Calculated properties

Crystal	Case	Functional	Result
solid Ga(C8H14NO)Cl2 (C8H14NO has SMILES CC([O-])=CC(C)=NC(C)C)	P21/c phase, molecular solid, 4 formula units in each primitive cell	rev-vdW-DF2	Ga-Cl bond length (avg.) 2.188 Å; Ga-O bond length (avg.) 1.877 Å; Ga-N bond length (avg.) 1.928 Å; shortest intermolecular Cl···H distance 2.83 Å; nearest H–H distance between neighbouring molecules 2.33 Å; shortest intermolecular O···H distance 2.66 Å
solid Ga2(dmae)2Cl4	molecular crystal, space group P21/c, 2 formula units per primitive cell	rev-vdW-DF2	Ga-Cl bond length (avg.) 2.242 Å; Ga-O bond length (avg.) 1.971 Å; Ga-N bond length (avg.) 2.104 Å; nearest H–H distance between neighbouring molecules 2.15 Å; shortest intermolecular Cl···H distance 2.78 Å; shortest intermolecular Cl···C distance 3.58 Å
solid Ga(C7H9N)Cl2H (C7H9N has SMILES Cc1cncc(C)c1)	P21/c phase, molecular solid, 4 formula units in each primitive cell	rev-vdW-DF2	Ga-Cl bond length (avg.) 2.212 Å; Ga-N bond length (avg.) 2.020 Å; shortest intermolecular Cl···H distance 2.83 Å; nearest C–C distance between neighbouring molecules 3.38 Å; shortest intermolecular Cl···C distance 3.47 Å; shortest intermolecular Ga···Cl distance 4.17 Å
solid Ga(C6H14NS)2Cl (C6H14NS has SMILES CN(C)CC(C)(C)[S-])	molecular crystal, space group P212121, 4 formula units per primitive cell, hypothetical packing copied from the In analogue	rev-vdW-DF2	Ga-Cl bond length (avg.) 2.272 Å; Ga-S bond length (avg.) 2.272 Å; Ga-N bond length (avg.) 2.384 Å; nearest H–H distance between neighbouring molecules 2.17 Å; shortest intermolecular C···H distance 2.79 Å; shortest intermolecular Cl···H distance 2.91 Å